We ran HSE06 on a (201)-oriented LiCa2C3H surface in P4/mbm (top layer half a plane of H, then C, from the bulk band edges) and found that its CBM depth below vacuum is 1.58 eV.
We ran r²SCAN with HSE06 band edges on vanadium on the Zn site in SSeZn2 in P-4m2 and found that its number of unpaired spins in charge state +1 is 2 and its number of unpaired spins in charge state 0 is 3.
When a (21-1)-oriented Zn3(HPO4)(SeO3)2·H2O surface in P-1 (top layer O, then HO8Se, from the bulk band edges) is calculated with HSE06, the valence band maximum below the vacuum level is 8.44 eV.
When tantalum tungsten oxide (Ta2W2O11) in R-3m is calculated with r²SCAN+rVV10, the cohesive energy E_c including the spin-orbit interaction is 6.85 eV per atom.
When Al on the Mg site in strontium magnesium antimonide (Sr2MgSb2) in Cmc21 (at the defect's most favorable μ limit) is calculated with r²SCAN+rVV10 with HSE06 band edges, the formation energy at the VBM for charge state +1 is -0.43 eV, the formation energy at the VBM for charge state 0 is 0.91 eV and the formation energy at the VBM for charge state -1 is 2.68 eV.
When a (100)-oriented LuO3Ti perovskite surface (top layer 2 O, then Lu, from the bulk band edges) is calculated with r²SCAN+U, the valence band maximum below the vacuum level is 3.52 eV.
We ran r²SCAN with HSE06 band edges on a missing Ca atom in calcium hafnium oxide (Ca2HfO4) in Pbam (at the defect's most favorable μ limit) and found that its midgap formation energy is 0.63 eV.
When a random solid solution of CaxY1−xVO3 (x = 0.75) in Pnma is calculated with r²SCAN+U, the average Ca–O nearest-neighbor distance is 2.49 Å and the average Y–O nearest-neighbor distance is 2.42 Å.
When Y on W's site in YWN3 in C2/c is calculated with HSE06, the (3+/2+) triple donor level above the valence band is 0.62 eV, the (3+/2+) triple donor level below the conduction band is 2.75 eV, the (2+/+) double donor level above the valence band is 1.80 eV, the (2+/+) double donor level below the conduction band is 1.58 eV, the (+/3-) transition level above the valence band is 2.05 eV and the (+/3-) transition level below the conduction band is 1.32 eV.
When palladium tin sulfide (PdSnS4) in C2/m is calculated with r²SCAN+rVV10, the cell volume per atom is 20.6 Å³ per atom.
We ran r²SCAN on the (001) surface of YbPb in P4/mmm (ending in Pb over Yb) and found that its vacuum work function is 4.60 eV.
When the (010) face of strontium palladium germanide (Sr2Pd2Ge) in Fdd2 (top layer Ge, then Sr and, on the other side, top layer Sr, then 2 Pd) is calculated with r²SCAN, the average surface energy is 0.93 J m-2 and the tensile surface stress averaged over both faces and all in-plane directions is 1.2 N/m.